With r²SCAN, we obtain for the (11-20) face of rhombohedral PdNiF<sub>2</sub> in R-3m (5.7 Å film) a work function Φ of 3.96 eV. With r2SCAN+rVV10, we obtain for a neutral Te vacancy defect in tetragonal ordered Mg<sub>0.25</sub>Cd<sub>0.75</sub>Te in I-42m (32-atom cell, from the pure elements) (remark: doubtful: it includes the strain energy of another functional's geometry) a defect formation energy of 3.20 eV. Calculations on tetragonal LaNiSiN in P4/nmm with BEEF-vdW yield a density of states N(E) averaged over approximately E<sub>F</sub> ± 0.2 eV of 0.492 states/eV per atom. With r2SCAN+D3(BJ), we obtain for triclinic SnPtTa<sub>4</sub>Te<sub>12</sub> in P-1 an average volume per atom of 28.0 Å³/atom.